With SCAN, we obtain for Li₈Te₃SeO₁₆ in P2 an energy of mixing ΔE_mix (reference states: Li₂TeO₄ and Li₂SeO₄, both in space group P4122) of 4.978 meV atom⁻¹.
With HSE06, we obtain for Li₄TeSeO₈ in P222₁ (remark: doubtful: it includes the strain energy of another functional's geometry) an energy of mixing ΔE_mix (reference states: Li₂TeO₄ and Li₂SeO₄, both in space group P4122) of 7.412 meV atom⁻¹.